First-principles data

According to vdW-DF-cx, Tb<sub>3</sub>Fe<sub>5</sub>O<sub>12</sub> garnet has a unit-cell edge length a of 12.308 angstrom. Experimentally, Tb3Fe5O12 (Ia-3d) has a = 12.436 Å (garnet, 298 K).
According to r²SCAN+rVV10, Be<sub>3</sub>Mn<sub>4</sub>Si<sub>3</sub>O<sub>12</sub>S [P-43n] has a local spin moment on Mn of 4.02 μB.